First-principles data

Within r²SCAN with HSE06 band edges, a sulfur dopant on a fluorine site in CaF2 (No. 225) (growth conditions most conducive to defect formation) (remark: further charges may be stable) is found to have a formation energy with Fermi level in mid gap of 3.68 eV.
Ni on Cd's site in Cd3BeS4 (I-42m) (site 2a at 0 0 0, in the growth that favours it most) was studied in r²SCAN with HSE06 band edges, where its formation energy with Fermi level at valence band top (charge +2) equals 0.85 eV, its formation energy with Fermi level at valence band top (charge +1) equals 0.24 eV, its formation energy with Fermi level at valence band top (charge 0) equals 0.61 eV and its formation energy with Fermi level at valence band top (charge -1) equals 2.82 eV.